DFT results

| Compound | Symmetry | Theory | Volume [Å³/atom] |
|---|---|---|---|
| monoclinic CuGaBr4 | C2/m | PBE+D3(BJ) | 24.8 |